Formula  Case  Method  Remark  Internuclear distance of the tungsten-hydrogen bond [Å]  Smallest bond length d(W–W) [Å]  Longest W–W bond length [Å]
W(110) (clean surface)  surface W atom (bonded to H and 10 W; level with the adsorbate-free surface's top heavy atom) beside intact adsorbed Ta(NMe2)5, at a coverage of 0.88/nm²  r²SCAN+rVV10  partly dissociated, with a bond stretched by over 18%; at best metastable, as a reacted form is lower  2.21  2.67  3.19